An In atom (bonded to 5 O; 3.15 Å from the defect) at interstitial H (charge -1; as a hydroxyl; nearest metals Ga at 2.5 Å, Zn at 2.7 Å, In at 2.8 Å, In at 3.1 Å and In at 3.1 Å) in reduced-density amorphous InGaZnO4 (ρ = 4.75 g cm⁻³) was studied in LAK on r2SCAN geometries (remark: such values missed their lab check, which had only other elements; a learned potential made the glass; metals trap two of the electrons, and in HSE06 such forms are almost never as stable as charge +1; includes a lasting rearrangement of the glass), where its C_Q (e²qQ/h) of ¹¹⁵In equals 294 MHz.